DFT results

Calculations on the reaction Hf(NMe2)4 → HfC8H24N4(H)* (in which the surface's O-H bond parts, with what it took from the surface in brackets; Hf(NMe2)4 = tetrakis(dimethylamido)hafnium) at a full inhibitor layer of 2,2,6,6-tetramethyl-3,5-heptanedione (enol) (bound by Hthd + OH* → C11H19O2* + H2O; 1.7 per nm²) on a-HfO2 (6.7 OH/nm²) (1.19 nm² slab cell, gas phase at 10 Pa) with transition-state theory on optB88-vdW//r2SCAN+rVV10 (remark: not checked against measurements; one patch of a glass that a learned potential made; with estimated vibrations) yield an Arrhenius activation energy at 250 °C, relative to the adsorbed state of 1.59 eV, a log10 k_fwd (k_fwd in s⁻¹, adsorbed reactant) at 250 °C of -5.3, a common logarithm of the rate coefficient for the reverse process (per second) at 250 °C of 1.8 and a lg(r_f / s⁻¹) per site, reverse reaction excluded, T = 250 °C of -12.6.
With HSE06 on r2SCAN geometries, we obtain for a Ga atom (neighbours O at 1.84, 1.86, 1.87, 1.88 and 2.14 Å; nearest metal Zn at 3.05 Å; 2.36 Å from the defect) at interstitial H (charge +1; as a hydroxyl; nearest metals Ga at 2.4 Å, In at 2.4 Å, Zn at 2.5 Å, Ga at 2.6 Å and Ga at 2.9 Å) in amorphous In-Ga-Zn oxide (In:Ga:Zn = 2:3:1) (remark: such values missed their lab check; a learned potential made the glass) a ⁷¹Ga quadrupole coupling C_Q (eQV_zz/h) of -8.5 MHz and an asymmetry parameter of the nuclear quadrupole interaction of 0.60.
Calculations on NH3 adsorbed on Co/Si-terminated CoSi2(110) with optB88-vdW//rev-vdW-DF2 (remark: the same calculation in rev-vdW-DF2 missed its lab check on binding energies) yield a harmonic ΔG_ads at 200 °C, 10 Pa of 0.09 eV, a harmonic ΔG_ads at 300 °C, 10 Pa of 0.31 eV and a harmonic ΔG_ads at 400 °C, 10 Pa of 0.53 eV.
With rev-vdW-DF2, we obtain for CH2 adsorbed on Mo(110) precovered with 7.1 CH3 per nm² (1.12 nm² cell) (remark: the layer rearranges into a higher form than its reference, and a lower one may exist) a q_Bader(ads) of -0.78 e, a Δφ on adsorption of 0.00 eV and a highest harmonic wavenumber of the adsorbate of 2934 cm⁻¹.
With r2SCAN with semicore states, we obtain for an O atom (bonded to 2 Ga and 1 Zn at 1.84 to 1.96 Å) in amorphous indium gallium zinc oxide with an atomic ratio of In:Ga:Zn = 1:1:2 (defect-free quenched configuration #4) (remark: such values missed their lab check; a learned potential made the glass) a NQCC C_Q for ¹⁷O of 5.57 MHz.
With a collision-limit estimate on ωB97M-V//PBE0-D3(BJ), we obtain for the gas-phase reaction Ag(hfac)(PF3) → Ag(hfac) + PF3 (hfac: hexafluoroacetylacetonato) (remark: not checked against measurements) an upper limit of log10 k∞ (k∞ in s⁻¹) at 200 °C of 8.2, an upper limit of log10 k∞ (k∞ in s⁻¹) at 300 °C of 9.9 and an upper limit of log10 k∞ (k∞ in s⁻¹) at 400 °C of 11.2.
With RPBE//rev-vdW-DF2, we obtain for the step in which adsorbed AlH(CH3)2 and adsorbed RhCl(CO)2 react to give adsorbed AlH(CH3)2Cl and adsorbed Rh(CO)2 on Al/Rh-terminated RhAl(110) (remark: this method puts whole depositions too far uphill; a bond is so stretched that an adsorbate may be little more than its pieces) a surface reaction energy ΔE, each adsorbate in its own cell of -0.72 eV.
Calculations on V_In-mediated Mg_In diffusion in c-indium(III) oxide (path: the lowest for long-range travel, charge -4) with hybrid DFT (HSE06) (remark: the pair may not be bound; not checked against measurements) yield a migration barrier E_m of 1.98 eV.
With DFT (PBEsol), we obtain for In-doped wurtzite GaN with In on 16.7% of cation sites (single-domain (0001) epitaxial film, -2% biaxial strain, alloy modeled by one Ga40In8N48 SQS) (remark: not checked against measurements) a 33 component of the piezoelectric stress tensor e of 0.61 C/m2, a 31 component of the piezoelectric stress tensor e of -0.66 C/m2, a 15 component of the piezoelectric stress tensor e of -0.42 C/m2 and an e31,f of -0.82 C/m2.
With r2SCAN+rVV10, we obtain for P42/nmc tetragonal ZrO2 containing 6.25% titanium on the metal sites (epitaxially strained to the (001) plane of the polar phase at +1% biaxial strain, in its own lowest-energy orientation, single Zr30Ti2O64 SQS) (remark: the tetragonal cell is distorted, and is tetragonal only on average) a Z*(Ti), mean of 5.17 e, a Z*(Zr), mean of 5.41 e and a Z*(O), mean of -2.70 e.
Calculations on one CH4 molecule in amorphous SiO2 of low density (at one cell's lowest site, centred 3.45 Å from the nearest atom of the undisturbed glass, closest contact H to O 2.93 Å) with PBE0-D3(BJ) on r2SCAN+rVV10 geometries (remark: not checked against measurements; the glass is a bond-switching model) yield a dissolution energy (referenced to the free gas, negative if favorable) of -0.36 eV.
With DFT (LDA), we obtain for Al-doped rutile TiO2 with 4 Al replacing Ti and 2 O vacancies per 12 formula units (one quasi-random cell, stress-free, space group Pm, the ideal rutile cell's axes a ≤ b) (remark: the same calculation in r2SCAN+rVV10 missed its lab check; undoped rutile TiO2 comes out much too soft) a soft phonon frequency for polarization along a of 69 cm⁻¹, a soft TO mode frequency for E ∥ b of 69 cm⁻¹, a soft-mode wavenumber along c of 334 cm⁻¹, a relative contribution of the soft mode to the lattice dielectric constant along a of 0.18, a fraction of the b-axis ionic permittivity due to the soft mode of 0.18 and a fractional soft-mode contribution to ε_ion along c of 0.26.